Calculated properties

LDA run on Ag4Al4S5O3 (P1) finished: enthalpy of formation = -1.3 eV per atom
rVV10 run on SnTiSSe3 (P3m1) finished: D(E) averaged from about 0.2 eV below to about 0.2 eV above E_F = 0.158 states/eV per atom, isotropic shear modulus μ (Hill approximation) = 19.63 GPa, E_Hill = 49.94 GPa, elastic tensor component C11 = 107.6 GPa, elastic tensor component C12 = 28.96 GPa, elastic tensor component C13 = 16.81 GPa
PBEsol run on CoCuPd8 (Cmmm), at 9 GPa finished: D(E) averaged from about 0.2 eV below to about 0.2 eV above E_F = 1.493 states/eV per atom, spin polarization P close to the Fermi level = -36.50 %, maximum local spin moment = 2.085 Bohr magnetons
PBEsol run on monoclinic Ga2AlNAs2 (Cm) finished: bulk modulus = 90 GPa
PBEsol run on Sc2SSe2 (Immm), -1.5% biaxial strain in the (001) plane finished: E_strain = 5.492 meV per atom, ⟨σ_∥⟩ (tension positive) = -2.579 GPa
rVV10 run on rhombohedral GaGeSbSe4 (R3m) finished: enthalpy of formation = -0.3 eV per atom
PBEsol run on cubic Sr2LaFeO6 (Fm-3m), cell parameters taken from Ba2LaFeO6 (remark: without LO-TO splitting) finished: highest Γ-point phonon frequency = 717 cm⁻¹
PBEsol run on rhombohedral SrCO3 (strontium carbonate) (R3m), uniaxially strained by -0.75% along [0001] finished: wavenumber of the lowest-lying optical phonon at the Brillouin zone centre (negative if imaginary) = 126.1 cm⁻¹
HSE06 run on In3Al2GaSb6 (P31m), +1.5% biaxial strain in the (0001) plane finished: calculated band-gap energy = 0.6 eV
revPBE0 run on tetragonal Cd3S2Te (I-4m2) finished: calculated band-gap energy = 2.1 eV
r²SCAN run on Au3As (Pm-3m) finished: V/N = 29 A^3/atom
r²SCAN run on tetragonal TiPd7 (I4/mmm), +1.2% equibiaxial strain in (100) (remark: without LO-TO splitting) finished: highest Γ-point phonon frequency = 218 cm⁻¹